{"formula": "bulk tetragonal (P4mm) PbTiO3", "case": "stress-free", "xc": "PBEsol on r2SCAN+rVV10 geometries", "remark": "not checked against measurements", "optical permittivity normal to (001)": 6.77}
{"formula": "bulk Hf₀.₅Zr₀.₅O₂ in the Pca2_1 phase", "case": "ordered alloy, at -2% biaxial strain in its (001) plane", "xc": "PBEsol on r2SCAN+rVV10 geometries", "remark": "not checked against measurements", "optical permittivity normal to (001)": 5.24}